First-principles data

We ran optPBE-vdW on As replacing Mn (As_Mn) in L21 MnCo2Sn (1 in 8) and found that its electronic DOS in a window of about ±0.4 eV centered on the Fermi energy is 0.434 states/eV per atom, its spin polarisation near the Fermi level is 34.63 %, its total spin moment per cell is 38.11 Bohr magnetons and its max. atomic spin moment m_s is 3.240 Bohr magnetons. When a neutral vacancy on the B sublattice (V_B) (site 1 of 2) in B3 Ca4 O10 Pr1 (Cm, monoclinic) (36-atom cell) is calculated with HISS (remark: doubtful), the computed max. energy gap near E_F is 2.153 eV.